Relaxed structures from a DFT study of Ti on Ge's site at the 30° Shockley partial in Ge (Fd-3m)

They can include metastable forms and reference structures, such as a clean host or a free molecule. Learned potentials proposed many of the starting structures, and made any amorphous part.

The defect in the dipole's cell (Ge575Ti), relaxed in r2SCAN:
576
Lattice="21.4749 -19.7064 0.976 20.3655 19.7064 -0.8394 0 0 16.0607" pbc="T T T"
Ge 12.512 9.419 -0.335
Ge 28.773 10.25 -0.277
Ge 17.225 6.143 -0.16
Ge 26.499 6.959 -0.177
Ge 19.525 9.416 -0.15
Ge 26.474 9.409 -0.194
Ge 14.852 10.232 -0.219
Ge 14.875 12.702 -0.202
Ge 17.281 3.685 -0.088
Ge 24.257 3.683 -0.062
Ge 24.193 6.137 -0.128
Ge 19.547 6.958 -0.13
Ge 21.845 10.233 -0.145
Ge 21.851 12.692 -0.119
Ge 17.215 13.513 -0.131
Ge 24.166 13.512 -0.145
Ge 17.272 15.976 -0.06
Ge 24.202 15.969 -0.081
Ge 21.952 2.86 -0.04
Ge 19.612 16.805 -0.031
Ge 19.756 -0.415 0.096
Ge 15.199 0.404 0.078
Ge 22.057 0.405 0.082
Ge 29.232 0.441 0.092
Ge 19.895 -2.869 0.198
Ge 12.934 -0.43 0.156
Ge 12.97 -2.9 0.287
Ge 26.921 -2.843 0.29
Ge 29.328 -6.95 0.432
Ge 10.747 -6.301 0.458
Ge 31.659 -6.097 0.533
Ge 10.74 -3.895 0.457
Ge 31.673 -3.602 0.481
Ge 8.41 -7.025 0.584
Ge 6.138 -2.895 0.698
Ge 34.067 -2.892 0.787
Ge 6.197 -0.41 0.872
Ge 34.066 -0.425 0.995
Ge 3.939 0.427 0.969
Ge 41.266 -0.428 1.11
Ge 38.974 0.42 1.154
Ge 4.228 2.885 1.198
Ge 6.599 3.685 1.279
Ge 6.645 6.152 1.367
Ge 34.544 3.791 1.465
Ge 34.589 6.229 1.522
Ge 32.252 2.913 1.596
Ge 8.995 6.937 1.581
Ge 11.343 10.265 1.644
Ge 13.712 6.134 1.749
Ge 29.963 7 1.681
Ge 29.947 9.442 1.7
Ge 9.596 -0.653 1.791
Ge 11.434 2.809 1.754
Ge 13.755 3.669 1.835
Ge 27.672 6.144 1.817
Ge 16.041 6.957 1.83
Ge 16.028 9.421 1.804
Ge 25.315 10.225 1.821
Ge 25.313 12.676 1.842
Ge 18.463 2.861 1.944
Ge 25.435 2.863 1.945
Ge 27.734 3.689 1.885
Ge 20.716 6.136 1.888
Ge 23.029 6.953 1.878
Ge 23.003 9.408 1.859
Ge 18.357 10.235 1.853
Ge 18.372 12.697 1.879
Ge 20.698 13.516 1.897
Ge 25.576 0.408 2.045
Ge 20.776 3.679 1.952
Ge 20.747 15.975 1.968
Ge 23.071 16.805 1.95
Ge 16.291 -0.42 2.138
Ge 23.272 -0.416 2.075
Ge 11.746 0.382 2.135
Ge 18.592 0.407 2.099
Ge 18.756 -16.812 2.177
Ge 21.082 -15.984 2.164
Ge 21.137 -13.523 2.242
Ge 21.077 -3.686 2.214
Ge 16.424 -2.875 2.227
Ge 23.392 -2.87 2.223
Ge 30.518 -0.232 2.195
Ge 16.53 -12.676 2.291
Ge 23.466 -12.702 2.26
Ge 16.528 -10.227 2.325
Ge 23.487 -10.237 2.295
Ge 18.84 -9.412 2.288
Ge 25.82 -9.418 2.345
Ge 18.818 -6.959 2.278
Ge 25.819 -6.947 2.329
Ge 14.174 -6.164 2.345
Ge 21.131 -6.142 2.27
Ge 14.131 -3.71 2.292
Ge 28.143 -3.629 2.334
Ge 28.154 -6.111 2.412
Ge 9.58 -3.01 2.431
Ge 30.479 -2.735 2.428
Ge 30.49 -10.283 2.514
Ge 11.896 -9.459 2.453
Ge 11.882 -7.02 2.477
Ge 32.831 -6.955 2.577
Ge 7.254 -6.218 2.609
Ge 7.275 -3.779 2.651
Ge 35.178 -6.164 2.766
Ge 35.215 -3.693 2.834
Ge 7.572 0.374 2.796
Ti 32.85 0.802 2.791
Ge 37.575 -2.905 2.927
Ge 2.822 -0.429 2.969
Ge 0.536 0.417 3.024
Ge 37.773 -0.435 3.124
Ge 35.489 0.445 3.176
Ge 7.799 2.822 3.269
Ge 35.672 2.931 3.441
Ge 10.175 6.078 3.625
Ge 33.426 7.007 3.555
Ge 10.171 3.581 3.686
Ge 31.136 3.794 3.669
Ge 31.109 6.225 3.677
Ge 12.51 6.935 3.728
Ge 12.512 9.42 3.681
Ge 28.789 10.237 3.732
Ge 26.509 6.963 3.83
Ge 26.48 9.415 3.817
Ge 14.848 10.242 3.796
Ge 14.865 12.716 3.815
Ge 14.952 2.853 3.887
Ge 28.883 2.856 3.897
Ge 17.275 3.677 3.928
Ge 24.261 3.681 3.944
Ge 17.22 6.137 3.855
Ge 24.203 6.137 3.884
Ge 19.543 6.954 3.885
Ge 19.525 9.413 3.863
Ge 21.846 10.233 3.868
Ge 21.858 12.692 3.892
Ge 17.205 13.521 3.885
Ge 24.177 13.513 3.866
Ge 24.223 15.972 3.927
Ge 28.964 0.385 4.021
Ge 21.958 2.86 3.969
Ge 17.255 15.986 3.962
Ge 19.593 16.808 3.985
Ge 19.802 -0.414 4.096
Ge 26.674 -0.41 4.1
Ge 15.077 0.401 4.125
Ge 22.103 0.406 4.077
Ge 22.214 -16.817 4.162
Ge 17.63 -15.971 4.213
Ge 24.555 -15.987 4.189
Ge 17.598 -3.695 4.235
Ge 19.902 -2.87 4.209
Ge 12.768 -0.456 4.232
Ge 17.663 -13.513 4.284
Ge 24.616 -13.526 4.271
Ge 19.983 -12.699 4.26
Ge 26.957 -12.716 4.339
Ge 19.993 -10.24 4.293
Ge 15.365 -9.423 4.345
Ge 22.314 -9.425 4.299
Ge 15.346 -6.972 4.34
Ge 22.296 -6.966 4.286
Ge 24.619 -6.153 4.319
Ge 17.652 -6.149 4.287
Ge 24.572 -3.695 4.253
Ge 12.972 -2.903 4.308
Ge 26.887 -2.86 4.295
Ge 13.065 -10.267 4.428
Ge 26.985 -10.245 4.367
Ge 29.333 -6.949 4.447
Ge 29.324 -9.433 4.491
Ge 10.7 -6.172 4.481
Ge 10.683 -3.709 4.488
Ge 31.671 -3.607 4.486
Ge 8.407 -7.022 4.598
Ge 31.67 -6.099 4.552
Ge 6.182 -2.927 4.703
Ge 34.05 -2.853 4.847
Ge 6.394 -0.46 4.817
Ge 4.091 0.407 4.93
Ge 41.178 -0.422 5.134
Ge 34.347 -0.405 5.235
Ge 38.875 0.422 5.198
Ge 32.109 0.565 5.22
Ge 4.251 2.876 5.199
Ge 6.613 3.678 5.273
Ge 6.655 6.148 5.371
Ge 34.559 3.774 5.494
Ge 34.577 6.214 5.545
Ge 9.001 6.937 5.59
Ge 32.267 2.965 5.663
Ge 29.961 6.994 5.719
Ge 29.946 9.437 5.726
Ge 11.345 10.266 5.66
Ge 11.405 2.791 5.784
Ge 13.702 6.121 5.768
Ge 27.664 6.152 5.836
Ge 16.034 6.949 5.844
Ge 16.026 9.415 5.813
Ge 25.314 10.222 5.835
Ge 13.739 3.65 5.855
Ge 27.711 3.7 5.885
Ge 20.719 6.135 5.899
Ge 23.031 6.952 5.888
Ge 23.003 9.406 5.872
Ge 18.357 10.231 5.864
Ge 18.375 12.694 5.886
Ge 25.308 12.671 5.862
Ge 20.702 13.516 5.905
Ge 18.468 2.861 5.955
Ge 25.419 2.864 5.965
Ge 20.779 3.679 5.963
Ge 20.754 15.976 5.97
Ge 23.08 16.807 5.952
Ge 16.329 -0.421 6.103
Ge 23.235 -0.419 6.121
Ge 30.107 -0.431 6.096
Ge 18.62 0.407 6.08
Ge 25.527 0.409 6.099
Ge 18.738 -16.814 6.205
Ge 21.069 -15.987 6.184
Ge 21.071 -3.691 6.231
Ge 16.429 -2.877 6.234
Ge 23.384 -2.873 6.239
Ge 21.127 -13.527 6.26
Ge 16.521 -12.686 6.311
Ge 23.454 -12.706 6.278
Ge 16.523 -10.235 6.343
Ge 23.476 -10.245 6.311
Ge 18.835 -9.419 6.307
Ge 18.812 -6.964 6.298
Ge 25.797 -6.971 6.343
Ge 21.126 -6.147 6.288
Ge 14.136 -3.714 6.312
Ge 28.084 -3.687 6.345
Ge 11.577 0.356 6.258
Ge 11.894 -9.465 6.439
Ge 25.807 -9.434 6.363
Ge 11.886 -7.027 6.439
Ge 14.178 -6.168 6.352
Ge 28.126 -6.152 6.424
Ge 30.415 -2.853 6.435
Ge 30.492 -10.283 6.527
Ge 32.834 -6.954 6.597
Ge 7.247 -6.224 6.628
Ge 9.549 -2.999 6.579
Ge 7.254 -3.787 6.698
Ge 35.175 -6.154 6.792
Ge 35.217 -3.678 6.876
Ge 2.876 -0.423 6.914
Ge 7.391 0.413 6.917
Ge 37.577 -2.885 6.957
Ge 0.583 0.417 6.977
Ge 37.722 -0.415 7.212
Ge 9.528 -0.647 7.253
Ge 35.426 0.472 7.32
Ge 7.763 2.845 7.301
Ge 35.656 2.932 7.476
Ge 10.166 6.083 7.644
Ge 33.423 7.017 7.58
Ge 10.153 3.589 7.707
Ge 31.136 3.73 7.723
Ge 31.124 6.183 7.708
Ge 12.506 6.935 7.744
Ge 12.514 9.418 7.694
Ge 28.775 10.245 7.741
Ge 26.498 6.961 7.848
Ge 26.473 9.411 7.834
Ge 14.852 10.234 7.806
Ge 14.878 12.707 7.822
Ge 14.968 2.851 7.899
Ge 28.856 2.894 7.904
Ge 17.284 3.683 7.94
Ge 17.228 6.14 7.866
Ge 24.192 6.137 7.901
Ge 19.549 6.956 7.898
Ge 19.527 9.415 7.876
Ge 21.847 10.232 7.882
Ge 21.852 12.691 7.907
Ge 17.219 13.515 7.894
Ge 24.167 13.512 7.881
Ge 24.203 15.97 7.944
Ge 21.947 2.859 7.988
Ge 24.25 3.683 7.963
Ge 17.279 15.977 7.966
Ge 19.618 16.806 7.995
Ge 19.754 -0.417 8.125
Ge 26.709 -0.417 8.117
Ge 15.204 0.403 8.109
Ge 22.054 0.403 8.109
Ge 28.99 0.443 8.076
Ge 22.226 -16.819 8.167
Ge 17.615 -15.976 8.24
Ge 24.567 -15.992 8.191
Ge 19.894 -2.872 8.227
Ge 12.937 -0.43 8.186
Ge 17.659 -13.519 8.306
Ge 24.622 -13.53 8.278
Ge 19.978 -12.701 8.277
Ge 26.963 -12.726 8.349
Ge 19.992 -10.243 8.309
Ge 22.312 -9.426 8.316
Ge 22.296 -6.967 8.303
Ge 24.618 -6.153 8.334
Ge 17.641 -6.148 8.305
Ge 17.59 -3.692 8.252
Ge 24.563 -3.694 8.271
Ge 12.971 -2.901 8.316
Ge 26.883 -2.871 8.317
Ge 26.984 -10.255 8.381
Ge 13.048 -10.242 8.445
Ge 15.359 -9.426 8.363
Ge 15.335 -6.975 8.358
Ge 29.322 -9.439 8.506
Ge 29.323 -6.956 8.464
Ge 10.747 -6.302 8.487
Ge 10.741 -3.895 8.487
Ge 31.66 -3.611 8.517
Ge 8.411 -7.028 8.607
Ge 31.661 -6.104 8.568
Ge 6.139 -2.895 8.724
Ge 34.031 -2.833 8.884
Ge 6.195 -0.409 8.893
Ge 3.936 0.428 8.987
Ge 41.288 -0.428 9.12
Ge 39.006 0.419 9.172
Ge 4.228 2.885 9.225
Ge 34.237 -0.378 9.332
Ge 6.599 3.685 9.308
Ge 6.645 6.152 9.397
Ge 34.555 3.777 9.526
Ge 34.58 6.215 9.565
Ge 8.995 6.936 9.611
Ge 29.95 7.026 9.712
Ge 29.939 9.461 9.729
Ge 11.346 10.262 9.674
Ge 9.593 -0.652 9.82
Ge 11.434 2.809 9.784
Ge 32.252 3.005 9.756
Ge 13.713 6.133 9.778
Ge 16.032 9.415 9.826
Ge 13.756 3.667 9.865
Ge 27.707 3.705 9.917
Ge 20.716 6.136 9.918
Ge 27.663 6.159 9.851
Ge 16.043 6.953 9.856
Ge 23.03 6.954 9.909
Ge 23.003 9.409 9.889
Ge 18.36 10.232 9.879
Ge 25.314 10.227 9.851
Ge 18.377 12.694 9.903
Ge 25.312 12.677 9.871
Ge 20.703 13.514 9.924
Ge 18.464 2.861 9.975
Ge 25.416 2.866 9.979
Ge 20.777 3.679 9.984
Ge 20.755 15.973 9.993
Ge 23.076 16.804 9.977
Ge 23.24 -0.418 10.123
Ge 30.078 -0.397 10.122
Ge 18.599 0.407 10.134
Ge 25.53 0.41 10.102
Ge 18.765 -16.816 10.212
Ge 21.086 -15.985 10.193
Ge 21.07 -3.69 10.248
Ge 16.296 -0.419 10.171
Ge 11.745 0.382 10.164
Ge 21.137 -13.526 10.271
Ge 16.523 -12.683 10.331
Ge 23.463 -12.708 10.29
Ge 23.479 -10.247 10.326
Ge 18.836 -9.417 10.32
Ge 18.813 -6.963 10.31
Ge 21.126 -6.146 10.302
Ge 14.132 -3.708 10.322
Ge 16.426 -2.875 10.259
Ge 23.381 -2.873 10.258
Ge 16.524 -10.233 10.359
Ge 25.809 -9.434 10.376
Ge 25.797 -6.971 10.359
Ge 14.174 -6.162 10.375
Ge 28.125 -6.15 10.443
Ge 28.081 -3.685 10.367
Ge 32.232 0.646 10.391
Ge 30.491 -10.284 10.544
Ge 11.895 -9.456 10.486
Ge 11.882 -7.018 10.508
Ge 9.579 -3.009 10.46
Ge 30.402 -2.828 10.451
Ge 32.841 -6.96 10.607
Ge 7.254 -6.218 10.634
Ge 7.273 -3.778 10.678
Ge 35.19 -6.17 10.795
Ge 7.566 0.373 10.825
Ge 35.239 -3.702 10.866
Ge 37.607 -2.9 10.957
Ge 2.833 -0.429 10.992
Ge 0.553 0.417 11.044
Ge 37.893 -0.44 11.168
Ge 35.641 0.406 11.234
Ge 7.797 2.821 11.299
Ge 35.701 2.888 11.467
Ge 33.429 7.016 11.595
Ge 10.17 3.58 11.716
Ge 31.099 3.891 11.728
Ge 10.174 6.076 11.656
Ge 31.092 6.298 11.723
Ge 12.514 9.416 11.711
Ge 12.51 6.932 11.758
Ge 14.854 10.226 11.82
Ge 28.783 10.25 11.764
Ge 14.88 12.693 11.834
Ge 14.952 2.853 11.918
Ge 28.873 2.891 11.919
Ge 17.22 6.138 11.885
Ge 24.2 6.139 11.918
Ge 19.543 6.955 11.916
Ge 26.505 6.969 11.867
Ge 19.525 9.414 11.893
Ge 26.477 9.42 11.851
Ge 21.846 10.233 11.899
Ge 21.858 12.693 11.923
Ge 17.216 13.509 11.913
Ge 24.177 13.513 11.897
Ge 21.956 2.862 12.006
Ge 17.276 3.678 11.959
Ge 24.258 3.684 11.984
Ge 17.276 15.97 11.984
Ge 24.222 15.972 11.959
Ge 19.61 16.804 12.014
Ge 19.804 -0.412 12.14
Ge 22.104 0.408 12.133
Ge 28.921 0.423 12.108
Ge 22.22 -16.817 12.191
Ge 17.635 -15.977 12.243
Ge 24.559 -15.987 12.219
Ge 19.903 -2.868 12.245
Ge 26.654 -0.412 12.151
Ge 15.077 0.401 12.156
Ge 17.672 -13.519 12.315
Ge 24.619 -13.526 12.301
Ge 19.987 -12.699 12.289
Ge 19.994 -10.24 12.324
Ge 22.314 -9.424 12.33
Ge 22.295 -6.966 12.319
Ge 17.654 -6.146 12.319
Ge 17.599 -3.692 12.267
Ge 24.566 -3.694 12.289
Ge 12.972 -2.901 12.338
Ge 26.882 -2.863 12.338
Ge 12.767 -0.454 12.262
Ge 26.958 -12.716 12.37
Ge 26.985 -10.246 12.398
Ge 15.368 -9.417 12.377
Ge 15.347 -6.967 12.371
Ge 24.617 -6.152 12.351
Ge 13.069 -10.259 12.46
Ge 29.325 -9.434 12.522
Ge 29.334 -6.951 12.476
Ge 10.698 -6.168 12.511
Ge 10.682 -3.706 12.518
Ge 31.685 -3.605 12.517
Ge 8.403 -7.012 12.628
Ge 31.673 -6.099 12.572
Ge 6.182 -2.928 12.734
Ge 34.082 -2.865 12.871
Ge 6.391 -0.461 12.85
Ge 4.087 0.405 12.966
Ge 32.324 0.634 12.963
Ge 34.473 -0.428 13.211
Ge 41.24 -0.429 13.173
Ge 38.963 0.417 13.228
Ge 4.251 2.875 13.231
Ge 6.613 3.677 13.305
Ge 6.654 6.148 13.402
Ge 34.595 3.776 13.503
Ge 32.301 2.993 13.624
Ge 34.597 6.215 13.572
Ge 9 6.936 13.622
Ge 11.344 10.266 13.688
Ge 11.403 2.791 13.814
Ge 13.701 6.121 13.799
Ge 29.949 7.034 13.763
Ge 16.026 9.413 13.846
Ge 29.94 9.467 13.763
Ge 13.738 3.65 13.886
Ge 27.717 3.7 13.927
Ge 20.717 6.137 13.932
Ge 27.666 6.156 13.872
Ge 16.034 6.948 13.875
Ge 23.03 6.954 13.922
Ge 23.002 9.408 13.905
Ge 18.357 10.229 13.897
Ge 25.313 10.224 13.869
Ge 18.377 12.692 13.921
Ge 25.307 12.673 13.895
Ge 20.704 13.514 13.939
Ge 30.299 -0.347 14.037
Ge 18.467 2.864 13.988
Ge 25.426 2.865 14.002
Ge 20.779 3.682 13.998
Ge 20.757 15.974 14.006
Ge 23.082 16.806 13.988
Ge 16.326 -0.42 14.136
Ge 18.616 0.41 14.116
Ge 18.757 -16.816 14.231
Ge 21.08 -15.983 14.214
Ge 23.265 -0.412 14.174
Ge 25.57 0.413 14.174
Ge 21.135 -13.523 14.289
Ge 16.534 -12.676 14.337
Ge 23.461 -12.7 14.309
Ge 23.483 -10.238 14.341
Ge 18.841 -9.412 14.337
Ge 18.817 -6.958 14.33
Ge 21.131 -6.141 14.321
Ge 14.136 -3.71 14.343
Ge 21.077 -3.685 14.266
Ge 16.428 -2.875 14.265
Ge 23.391 -2.868 14.279
Ge 11.574 0.356 14.288
Ge 16.53 -10.227 14.373
Ge 25.814 -9.423 14.393
Ge 25.811 -6.956 14.373
Ge 14.179 -6.163 14.382
Ge 28.117 -3.656 14.377
Ge 30.452 -2.798 14.45
Ge 11.895 -9.455 14.468
Ge 11.886 -7.02 14.469
Ge 28.143 -6.13 14.453
Ge 30.492 -10.283 14.558
Ge 32.835 -6.954 14.624
Ge 9.547 -2.999 14.611
Ge 7.246 -6.223 14.664
Ge 7.252 -3.786 14.732
Ge 35.19 -6.192 14.807
Ge 35.246 -3.736 14.869
Ge 37.596 -2.906 14.973
Ge 2.883 -0.425 14.961
Ge 0.592 0.415 15.032
Ge 7.388 0.411 14.951
Ge 37.795 -0.44 15.213
Ge 9.527 -0.647 15.285
Ge 35.515 0.422 15.28
Ge 7.762 2.844 15.333
Ge 35.664 2.896 15.492
Ge 33.437 7.03 15.598
Ge 10.152 3.588 15.738
Ge 31.145 3.751 15.684
Ge 10.165 6.082 15.675
Ge 31.141 6.199 15.718
Ge 12.505 6.936 15.775
Ge 14.966 2.852 15.93
Ge 28.889 2.873 15.928
Ge 22.229 -16.818 16.201
Ge 24.568 -15.99 16.224
Ge 26.871 -0.386 16.158
Ge 17.613 -15.98 16.259
Ge 17.665 -13.519 16.33
Ge 24.623 -13.528 16.31
Ge 19.983 -12.699 16.306
Ge 19.999 -10.238 16.339
Ge 22.32 -9.417 16.346
Ge 22.309 -6.957 16.334
Ge 17.643 -6.143 16.335
Ge 17.591 -3.689 16.283
Ge 24.593 -3.675 16.302
Ge 26.964 -12.723 16.381
Ge 26.987 -10.25 16.411
Ge 15.364 -9.419 16.39
Ge 15.337 -6.97 16.387
Ge 24.634 -6.137 16.365
Ge 13.053 -10.232 16.471
Ge 29.323 -9.435 16.537
